DFT results

[HISS] interstitial O atom in the vicinity of the a-Al₂O₃/a-In₃GaZn₂O₈ interface, z = 5.0 Å into a-Al₂O₃ (z = 0 at interface 2), bonding neighbors: q = 0, 2 Al + 1 O, and q = -2, 3 Al (remark: one site in one model; a metastable level in HSE06; its depth differs with its charge; the same calculation in HSE06 missed its lab check): transition level above valence band of amorphous In3GaZn2O8 (0/-1) = 2.91 eV, transition level above valence band of amorphous In3GaZn2O8 (-1/-2) = 1.26 eV
[DFT (r2SCAN)] copper on the indium site near the interface of a-HfO₂ on a-In₃GaZn₂O₈, 0.6 Å from interface 2 in a-In₃GaZn₂O₈, coordinated by 6 O (remark: one site in one model; one charge is only metastable; a lower electronic state wasn't relaxed): transition level above valence band of amorphous In3GaZn2O8 (-1/-2) = 2.40 eV